Within DFT-PBEsol, hexagonal Nb2Fe3Co (P6_3/mmc) (remark: the magnetic order is undecided) is found to have a net magnetization of 0.00 μ_B/atom.

The (111) surface of Ni7Si (Fm-3m) was studied in BEEF-vdW, on RPBE's structures, where its H adsorption energy (BEEF-vdW) equals -0.50 eV, its S adsorption energy (BEEF-vdW) equals -1.89 eV and its BEEF-vdW adsorption energy difference (H minus S) equals 1.39 eV.